First-principles data

rev-vdW-DF2 gives the band of the C-H stretch of CH bonded to two C and Ru (5 modes per cell) at the reacting site before the step O-Ru(C5H5)(CO)2* + H2O → O-Ru(OH)(CO)2* + CpH (earlier: RuCpEt(CO)2 binds at O-H and loses Et as C2H6) on α-cristobalite SiO$_{2}$(101) surface with 4.9 single silanol groups per nm² (1.6 nm² cell) a mean bond length ⟨r⟩ of the stretching bonds of 1.089 Å.